First-principles data

Q: What does mBJ give for tetragonal Cd3Se2Te in I-4m2?
A: The calculated max. energy gap near E_F is 1.653 eV and the calculated gap between the highest occupied and lowest unoccupied levels is 1.653 eV.